Si(CH3)(N(CH3)2)/W(110) by RPBE//rev-vdW-DF2 (remark: the same calculation in rev-vdW-DF2 missed its lab check) => ΔE_f [CH4(g)/SiH4(g)/NH3(g)/H2(g) reference] 1.20 eV
bare AlN(10-10), C atom (in C2H5Zn; bonded to 2 H, C and Zn) of the adsorbed product of the step ZnEt2 → ZnEt* + Et*, coverage 1.08 per nm² by r²SCAN ΔSCF on r²SCAN+rVV10 geometries (remark: its lab check passed, but had no case like this; the product may have lower forms) => E_B(C 1s) (adsorbate-free surface E_vac = 0, calibrated to one experimental line) 289.21 eV